Crystal & Functional & Remark & Result \\
\hline
crystalline ZrAlN$_2$ on amorphous HfO$_2$, with 4.5 interfacial O atoms per nm² & r²SCAN with HSE06 band edges & a learned potential made the glass; doubtful & Φ$_{Bp}$ 4.187 eV \\
crystalline Pt$_3$Ir on amorphous Al$_2$O$_3$, with 2 interfacial O atoms per nm² & r²SCAN & a learned potential made the glass; this method failed its lab check & effective work function 6.012 eV \\
In$_{0.0625}$Al$_{0.6875}$Ga$_{0.25}$Sb/Cd$_{0.375}$Mg$_{0.625}$Se$_{0.625}$Te$_{0.375}$ on a (110) InAs substrate & HSE06 + spin-orbit coupling & - & ΔE$_v$ (In$_{0.0625}$Al$_{0.6875}$Ga$_{0.25}$Sb relative to Cd$_{0.375}$Mg$_{0.625}$Se$_{0.625}$Te$_{0.375}$) 1.429 eV; theoretical band gap of In$_{0.0625}$Al$_{0.6875}$Ga$_{0.25}$Sb 1.206 eV; theoretical band gap of Cd$_{0.375}$Mg$_{0.625}$Se$_{0.625}$Te$_{0.375}$ 2.171 eV \\
ZrRu$_2$ on GaN (0001) & r²SCAN & - & specific interfacial energy 0.72 J/m2 \\
MoSi2 on In2AsP(001) & r²SCAN with HSE06 band edges & this method failed a lab check: a barrier's change between two contacts on one III–V crystal; this method failed a lab check: a barrier's change between two nitrides or other such compounds on Si or Ge & Φ$_{Bn}$ -0.03 eV; Φ$_{Bp}$ 0.79 eV \\
I4/mcm CoSn2(101) on F-43m InAs(110) & r²SCAN+rVV10 & - & shortest distance across the interface 2.37 Å; interfacial dipole shift 0.07 eV \\
tetragonal Ga$_2$AsP (112) [zincblende (110)]/cubic Ge (110) stack, coincidence cell 2 & r²SCAN+rVV10 with dielectric-dependent hybrid r²SCAN band edges & not checked against measurements & ΔE$_v$ (Ga$_2$AsP relative to Ge) -0.82 eV; ΔE$_c$ (Ga$_2$AsP relative to Ge) 0.42 eV \\
rhombohedral Sb$_2$TeSe$_2$ (0001)/ferroelectric orthorhombic HfO$_2$ (100) stack & r²SCAN+rVV10 with HSE06 band edges & - & ΔE$_v$ (Sb$_2$TeSe$_2$ relative to HfO$_2$) 3.31 eV; ΔE$_c$ (Sb$_2$TeSe$_2$ relative to HfO$_2$) -2.23 eV \\
trigonal Si$_3$N$_4$ (10$\bar{1}$0) on top of cubic Ir (100), which rearranged & r²SCAN+rVV10 & this method missed its lab check & out-of-plane static dielectric constant of the film material (bulk value) 7.84; surface-normal component of the film material's bulk electronic dielectric tensor 4.07 \\
Zn on H-terminated diamond (111) & r²SCAN & - & specific interfacial energy -0.60 J/m2 \\
InP/In$_{0.875}$Al$_{0.125}$As$_{0.0625}$P$_{0.9375}$ on a (001) InP substrate & HSE06 + spin-orbit coupling & - & ΔE$_c$ (In$_{0.875}$Al$_{0.125}$As$_{0.0625}$P$_{0.9375}$ relative to InP) 0.136 eV; ΔE$_v$ (InP relative to In$_{0.875}$Al$_{0.125}$As$_{0.0625}$P$_{0.9375}$) -0.006 eV; theoretical band gap of InP 1.384 eV; theoretical band gap of In$_{0.875}$Al$_{0.125}$As$_{0.0625}$P$_{0.9375}$ 1.514 eV \\
ReB2 on 4H-SiC(000-1) & r²SCAN with HSE06 band edges & this method failed its lab check & Φ$_{Bn}$ 1.05 eV; Φ$_{Bp}$ 2.09 eV \\